Computed values

1. Ca₄GeSe₄Te (I4/m, tetragonal): vdW-DF3-opt2 (remark: doubtful: it includes the strain energy of another functional's geometry) energy of mixing from Ca4GeSe5 and Ca4GeTe5 in the I4 structure 5.862 meV/atom